Computed values

formula  space group  method  result
TaCu₃Se₄  P4̄3m  GGA-PBEsol  Hill-averaged shear modulus GH 24.46 GPa; Young's modulus (Voigt–Reuss–Hill average) 60.71 GPa; elastic stiffness constant C11 83.64 GPa; elastic stiffness constant C12 16.76 GPa; elastic stiffness constant C44 19.81 GPa
NiAs2O6  P-31m  SevenNet-0 (machine-learned potential)  Hill-averaged shear modulus GH 65.25 GPa; Young's modulus (Voigt–Reuss–Hill average) 169.1 GPa; elastic stiffness constant C11 316.0 GPa; elastic stiffness constant C12 139.1 GPa; elastic stiffness constant C13 63.79 GPa; elastic stiffness constant C33 169.5 GPa
VMoCo₂Sb₄  P6̄m2  PET-OMat-S (machine-learned potential)  Hill-averaged shear modulus GH 57.29 GPa; Young's modulus (Voigt–Reuss–Hill average) 148.9 GPa; elastic stiffness constant C11 166.7 GPa; elastic stiffness constant C12 83.59 GPa; elastic stiffness constant C13 107.1 GPa; elastic stiffness constant C33 202.7 GPa
Ca₂Sb  I4/mmm  GGA-PBEsol  Hill-averaged shear modulus GH 27.24 GPa; Young's modulus (Voigt–Reuss–Hill average) 65.65 GPa; elastic stiffness constant C11 65.42 GPa; elastic stiffness constant C12 17.39 GPa; elastic stiffness constant C13 19.09 GPa; elastic stiffness constant C33 97.78 GPa